Computed values

* In3Ru in P42/mnm, +1.2% shear strain between [001] and [110]: DFT (PBEsol) min. optical phonon freq. at Γ (imag. as negative) 47.68 cm-1
* RuNi5Zr4Hf2 in I4mm: DFT (PBEsol) D(E) averaged from about 0.4 eV below to about 0.4 eV above EF 0.994 states/eV per atom, highest Gamma-point phonon wavenumber of the calculated cell 214.4 cm-1
* Mo2VN3 in R32: DFT (PBEsol) B0 374 GPa
* PbSO in P21212: DFT (PBEsol) mean atomic volume 20.7 A^3/atom
* Be2Zn3CdSe2Te4 in C2: DFT (PBEsol) hole conductivity effective mass (directional harmonic mean) 0.230 m_e, isotropic shear modulus μ (Hill approximation) 25.80 GPa, modulus of elasticity (Hill average) 67.04 GPa, Poisson's ratio (Voigt–Reuss–Hill average) 0.299, polycrystalline longitudinal elastic wave velocity vl 4.035 km/s
* CaBaSe2 in R-3m: HSE06 hybrid DFT calculated E_gap 2.77 eV
* CuBa2O3 in Immm, -0.75% biaxial strain in the (001) plane: HSE06 hybrid DFT D(E) averaged from about 0.2 eV below to about 0.2 eV above EF 0.089 states/eV per atom, energy difference ΔE with respect to the unstrained lattice 0.905 meV per atom, mean in-plane stress (negative in compression) -1.120 GPa
* La2AsTe in P4/mmm: AM05 D(E) averaged from about 0.2 eV below to about 0.2 eV above EF 0.441 states/eV per atom, average band velocity magnitude at EF 6.082 10⁵ m/s
* Ni2SrBaSi2 in P4mm: rev-vdW-DF2 E_form -0.51 eV atom⁻¹
* SrBa3O4 in Pm-3m: SevenNet-l3i5 (machine-learned potential) E_form -2.53 eV atom⁻¹
* Nb2ZrHfGe2 in I4mm: r2SCAN meta-GGA (remark: without LO-TO splitting) maximum zone-center phonon frequency (no LO-TO splitting) 288 cm-1
* PtPd2Hf in P4/mmm: r2SCAN meta-GGA D(E) averaged from about 0.4 eV below to about 0.4 eV above EF 0.312 states/eV per atom, highest Gamma-point phonon wavenumber of the calculated cell 218.0 cm-1, E_mix (ref. HfPd3 and HfPt3, both Pm-3m) -24.84 meV per atom
* WVGe2Si2 in C2/m, on the lattice of TaWGe2Si2: r2SCAN meta-GGA ⟨dNN⟩ 2.648 Å, average of the 10 shortest interatomic distances from the V site 2.663 Å
* YSc2GaN4 in Pmmm: DFT (PBEsol) hole conductivity effective mass (directional harmonic mean) 0.354 m_e, isotropic shear modulus μ (Hill approximation) 116.0 GPa, modulus of elasticity (Hill average) 291.3 GPa, Poisson's ratio (Voigt–Reuss–Hill average) 0.255, polycrystalline longitudinal elastic wave velocity vl 8.038 km/s
* InB3N2As2 in Amm2: DFT (PBEsol) E_form 0.23 eV atom⁻¹
* Ge6Se5Te in C2/m: DFT (PBEsol) B0 64 GPa
* AlIn2Sc2N5 in R3m: r2SCAN+D3(BJ) electron effective mass 0.64 m_e
* Au2GaAlO4 in Pmma: DD-r2SCANH+SOC calculated E_gap 1.52 eV
* NbZrCGe in P-3m1: DFT (PBEsol) min. optical phonon freq. at Γ (imag. as negative) 89.43 cm-1, basal-plane resistivity due to electron-phonon scattering at room temperature 19.68 uOhm cm, phonon-limited resistivity along the c axis at room temperature 41.04 uOhm cm, electron-phonon coupling parameter 0.392, electron MFP at room temperature 6.985 nm
* InCuAgSc in F-43m, +2% biaxial strain in the (001) plane: SG4 mean atomic volume 17.5 A^3/atom
* Y2C electride in R-3m, +4.5% shear strain between [11-20] and [1-100]: optPBE-vdW min. optical phonon freq. at Γ (imag. as negative) 126.2 cm-1
* Na8SeS3 in Pm-3m: HSE06 hybrid DFT calculated E_gap 3.40 eV
* RhCsTe2 in R-3m: r2SCAN meta-GGA (remark: without LO-TO splitting) maximum zone-center phonon frequency (no LO-TO splitting) 191 cm-1
* Ta3Nb in P42/mmc: PET-MAD-S 1.6 (machine-learned potential) (remark: without LO-TO splitting) maximum zone-center phonon frequency (no LO-TO splitting) 220 cm-1